Calculated properties

* tetragonal Na2USiO6 (P42/m): r2SCAN + spin-orbit coupling valence-band spin splitting 0.00 meV, spin-splitting parameter α of the valence band 0.00 eV Å, conduction-band spin splitting 0.00 meV, conduction band spin splitting parameter α_c 0.00 eV Å
* ScRu4ZnGa2 (P4/mmm): r2SCAN density of electronic states at ε_F 0.77 per eV per atom